Q: What does r²SCAN+rVV10 on r²SCAN geometries give for cleavage along a (10-10) plane decorated with H interstitials in gallium nitride (GaN) in P6_3mc (wurtzite structure, 3.02 H per nm² or 1 per 2 primitive cells of the plane, neutral cell, cut between atomic planes 1.84 Å apart, with Ga and N outermost on both sides) (remark: not checked against measurements)?
A: The change in unrelaxed cleavage energy per H atom with respect to the pristine crystal is -3.38 eV, the rigid-block cohesive strength estimated at the separation of maximum traction in r2SCAN is 28.8 GPa and the peak traction change Δσ_max/σ_max,0 relative to the pure crystal (estimated at the r²SCAN peak opening) is -25.3 %.

Task: estimate the r²SCAN+rVV10 on r²SCAN geometries result for cleavage through a sheet of interstitial H in the (111) plane of Ir in Fm-3m (31.27 H per nm² or 2 per primitive cell of the plane, neutral cell, cut between atomic planes 2.22 Å apart) (remark: not checked against measurements; the guests by themselves already part the crystal).
Answer: change in unrelaxed cleavage energy per H atom with respect to the pristine crystal -1.07 eV, rigid-block cohesive strength estimated at the separation of maximum traction in r2SCAN 3.00 GPa and peak traction change Δσ_max/σ_max,0 relative to the pure crystal (estimated at the r²SCAN peak opening) -93.4 %

Q: What does PBEsol on rescaled r²SCAN geometries give for cleavage along a (110) plane decorated with H interstitials in gallium arsenide (GaAs) in F-43m (4.4 H per nm² or 1 per primitive cell of the plane, neutral cell, cut between atomic planes 2.00 Å apart, with Ga and As outermost on both sides) (remark: not checked against measurements; may be of another magnetic state; the guests' form in the crystal is probably only metastable)?
A: The change in unrelaxed cleavage energy per H atom with respect to the pristine crystal is -1.76 eV, the rigid-block cohesive strength estimated at the separation of maximum traction in r2SCAN is 10.4 GPa and the peak traction change Δσ_max/σ_max,0 relative to the pure crystal (estimated at the r²SCAN peak opening) is -34.9 %.

Task: estimate the PBEsol on rescaled r²SCAN geometries result for cleavage along a (01-12) plane decorated with H interstitials in alumina (Al2O3) in R-3c (corundum-type structure, 2.05 H per nm² or 1 per 2 primitive cells of the plane, neutral cell, cut between atomic planes 1.35 Å apart, with O outermost on both sides) (remark: not checked against measurements).
Answer: change in unrelaxed cleavage energy per H atom with respect to the pristine crystal -1.12 eV, rigid-block cohesive strength estimated at the separation of maximum traction in r2SCAN 37.4 GPa and peak traction change Δσ_max/σ_max,0 relative to the pure crystal (estimated at the r²SCAN peak opening) -7.0 %